DFT results

According to SevenNet-l3i5 (machine-learned potential), tetragonal GdMn2Si2 (I4/mmm) (biaxial ε∥ = -0.8%, (001) plane) has an energy relative to the unstrained cell of 1.400 meV/atom and a mean in-plane stress, positive in tension of -1.777 GPa. At the GGA-PBEsol level, Ga6AlBN4As4 (P1) (+3% biaxial strain in the (001) plane, other dimensions held) shows an energy relative to the unstrained cell of 20.23 meV/atom and a mean in-plane stress, positive in tension of 6.465 GPa. At the PET-OMAD-S (machine-learned potential) level, InPbSb (P63mc) (-1.5% biaxial strain in the (0001) plane) shows an energy relative to the unstrained cell of 1.905 meV/atom and a mean in-plane stress, positive in tension of -0.691 GPa. According to PET-MAD-S 1.6 (machine-learned potential), tetragonal SrAg4 (I4/mmm) (biaxial ε∥ = -1.6%, (100) plane) has an energy relative to the unstrained cell of 1.474 meV/atom and a mean in-plane stress, positive in tension of -0.635 GPa. According to LDA, Sc2FeGa4Sn2 (I4/mmm) (-0.75% biaxial strain in the (001) plane) has an energy relative to the unstrained cell of 1.130 meV/atom and a mean in-plane stress, positive in tension of -1.450 GPa. According to PET-MAD-S 1.6 (machine-learned potential), orthorhombic Ti2Pd3NiGe3 (Amm2) (biaxial ε∥ = -0.75%, (001) plane) has an energy relative to the unstrained cell of 1.211 meV/atom and a mean in-plane stress, positive in tension of -1.723 GPa. At the r²SCAN level, BeCd3Te4 (I-42m) (+1.12% shear strain between [100] and [001]) shows an energy relative to the unstrained cell of 0.305 meV/atom and a shear stress of 0.276 GPa. According to r²SCAN, KHg4Bi3 (P4/mmm) (-1.5% biaxial strain in the (001) plane) has an energy relative to the unstrained cell of 2.074 meV/atom and a mean in-plane stress, positive in tension of -0.642 GPa. According to PET-MAD-S 1.6 (machine-learned potential), inverse spinel dimagnesium titanate (Imma) (under biaxial strain of +3% in the (001) plane, other dimensions fixed) has an energy relative to the unstrained cell of 19.92 meV/atom and a mean in-plane stress, positive in tension of 9.388 GPa. According to SevenNet-l3i5 (machine-learned potential), trigonal YScCu2O4 (P-3m1) (under biaxial strain of -3.6% in the (0001) plane, other dimensions fixed) has an energy relative to the unstrained cell of 26.95 meV/atom and a mean in-plane stress, positive in tension of -9.002 GPa. According to r²SCAN, orthorhombic Al8N2P4SbAs (Fmm2) (under uniaxial strain of +4.5% in the [001] direction, other dimensions fixed) (remark: doubtful) has an energy relative to the unstrained cell of 14.28 meV/atom. At the PET-OMat-S (machine-learned potential) level, Fe5Al3 (Im-3m) (+1% biaxial strain in the (001) plane) shows an energy relative to the unstrained cell of 1.212 meV/atom and a mean in-plane stress, positive in tension of 1.617 GPa. At the PET-OMat-S+D3(BJ) (machine-learned potential) level, GaAl2PAs2 (Imm2) (-3% biaxial strain in the (100) plane, other dimensions held) shows an energy relative to the unstrained cell of 23.61 meV/atom and a mean in-plane stress, positive in tension of -6.101 GPa. At the PET-OMat-S (machine-learned potential) level, TiAl7 (Fm-3m) (+1% biaxial strain in the (001) plane) shows an energy relative to the unstrained cell of 1.521 meV/atom and a mean in-plane stress, positive in tension of 1.455 GPa. At the GGA-PBEsol level, tetragonal KLaSn2O6 (I-42m) (under biaxial strain of +2% in the (001) plane, other dimensions fixed) shows an energy relative to the unstrained cell of 10.14 meV/atom and a mean in-plane stress, positive in tension of 6.194 GPa. At the MACE-MPA-0 (machine-learned potential) level, orthorhombic Rh5Al3 (Cmmm) (biaxial ε∥ = +0.5%, (001) plane) shows an energy relative to the unstrained cell of 0.650 meV/atom and a mean in-plane stress, positive in tension of 1.483 GPa.